When a neutral native Al interstitial in aluminium nitride (AlN) (48 atoms per supercell) is calculated with LDA (remark: doubtful), the net spin moment of the cell is 0.332 μB and the largest spin moment on one atom is 0.092 μB. We ran LAK on a sheet of InS (R3m) (2 layers) and found that its ionization potential is 6.47 eV. We ran LDA on ordered Mg0.5Zn0.5Ge0.5Si0.5N2 (P1) (remark: doubtful: the cell isn't fully relaxed) and found that its volume is 10.7 Å³ per atom. When the (10-10) surface of molybdenum diboride (MoB2) (P63/mmc) (7.6-Å-thick slab) is calculated with PBEsol, the surface energy is 3.12 J/m². We ran r²SCAN on a sheet of PbSb2Te4 (R-3m) (layer count 1) (remark: doubtful: it includes the strain energy of another functional's geometry) and found that its formation energy is -0.22 eV per atom. We ran PBEsol on TiGe3O8 (P3m1) (remark: doubtful) and found that its volume is 21.7 Å³ per atom. We ran PBE on a (110)-oriented TaVRu2 surface (P4/mmm) (8.3-Å-thick slab) and found that its density of states within about 0.2 eV of the Fermi level is 1.086 states/eV per atom. When ordered Zr0.5Ti0.5SnS4 (P3m1) is calculated with LDA, the calculated widest gap near the Fermi level is 0.285 eV and the calculated gap between filled and empty levels is 0.285 eV. When a neutral Al vacancy defect (next to 11 Al and 1 Ga) in ordered Ga0.125Al0.875 (Cmmm) (32-site supercell, μ_Ga at the Ga-rich limit) is calculated with PBE (remark: doubtful: it includes the strain energy of another functional's geometry), the formation energy is 0.61 eV. We ran PBE on the (11-20) surface of HfMoN2 (P-6m2) (4.4 Å film) and found that its density of states within about 0.2 eV of the Fermi level is 0.668 states/eV per atom. We ran PW91 on the (11-20) surface of CdHgSTe (P3m1) (4.4 Å film) and found that its ionization potential is 5.55 eV. We ran HSE06@PBE on the (110) surface of Pb2SSe (P4/mmm) (9.2 Å film) and found that its ionization potential is 4.78 eV. When C incorporated on the N sublattice (site 4 of 4) in Si2GeN4 (P21/m) (on 1 of 16 sublattice sites) is calculated with r²SCAN (remark: doubtful: it includes the strain energy of another functional's geometry), the substitution energy is 3.21 eV. We ran LDA on neutral interstitial H in rock-salt tin antimonide (32-site supercell, μ_Sb at the Sb-rich limit) (remark: doubtful: it includes the strain energy of another functional's geometry) and found that its formation energy is 0.52 eV. We ran PBE on a neutral Sc vacancy defect (site 1 of 2) in Sc2GaAl3N6 (Cm) (36-atom supercell, elemental reference states) (remark: doubtful: it includes the strain energy of another functional's geometry) and found that its formation energy is 9.61 eV. When ordered ZnIn0.5Ga1.5Te4 (C2) is calculated with PBEsol, the hole mass (harmonic mean over directions) is 0.188 m_e and the energy of mixing from ZnIn2Te4 and ZnGa2Te4 in the I-4 structure is 2.593 meV/atom. We ran PBEsol on Pb3Sn2S5 (C2/m) and found that its formation energy is -0.51 eV per atom. When Si (I-43m) is calculated with PBE, the lattice constant a is 10.11 Å. When marcasite-type iron diphosphide (Pnnm) is calculated with HSEsol, the calculated band gap is 1.64 eV. As measured, it has a band gap of 0.37 eV. We ran rev-vdW-DF2 on GeSb2Se2Te2 (R3m) and found that its volume is 28.3 Å³ per atom. When a (110)-oriented alpha-copper indium selenide surface (4.1-Å-thick slab) is calculated with PBEsol, the mean distance to the nearest neighbour is 2.420 Å, the distance between the film's outermost nuclei is 2.699 Å and the shortest distance between two atoms is 2.315 Å. We ran optB88-vdW on Au incorporated on the Ni sublattice in CoNi2Al3 (P-3m1) (8.33% Au-doped) and found that its density of states within about 0.4 eV of the Fermi level is 0.562 states/eV per atom. When a (10-10) film of niobium mononitride (NbN) (roughly 8 Å in thickness, outermost Nb sites occupied by Hf) is calculated with r2SCAN+SOC, the density of states within about 0.2 eV of the Fermi level is 0.346 states/eV per atom. We ran PBE on In incorporated on the Si sublattice (site 2 of 2) in LaSi2TaO8 (I-4m2) (on 1 of 6 sublattice sites) and found that its net spin moment of the cell is 0.999 μB and its largest spin moment on one atom is 0.163 μB.